[DFT-r2SCAN] CdPrSbO [P4/nmm]: conduction band edge slope dE_c/dT at 300 K with fixed lattice parameters = -0.23 meV/K, conduction band edge shift due to zero-point motion in a fixed cell = -45 meV, phonon-induced CBM shift at T = 300 K in a fixed cell = -98 meV
[r2SCAN + SOC] Ba2YO3F [P4/nmm], holes: max. power factor/τ (T = 300 K) = 13 ×10¹⁰ W/(m K² s), max. power factor/τ (T = 600 K) = 33 ×10¹⁰ W/(m K² s), max. power factor/τ (T = 900 K) = 41 ×10¹⁰ W/(m K² s)
[r2SCAN+U] Co2Na3SbO6 [C2/m], at a temperature of 300 K: median mean free path of heat-carrying phonons = 30 nm, median vg (heat carriers) = 3.5 km/s, median phonon scattering time for heat-carrying modes = 7.7 ps
[r2SCAN + SOC] Zn2MgO3 [Imm2], holes: thermopower S with 1e+18 carriers/cm³ at 300 K = 624 μV K⁻¹, thermopower S with 1e+19 carriers/cm³ at 300 K = 427 μV K⁻¹, thermopower S with 1e+20 carriers/cm³ at 300 K = 241 μV K⁻¹, thermopower S with 1e+21 carriers/cm³ at 300 K = 112 μV K⁻¹